Simulation summary

We ran r2SCAN on a neutral C interstitial in Ta5NbN6 in Pm (24-atom cell) and found that its maximum host-atom displacement is 2.236 Å.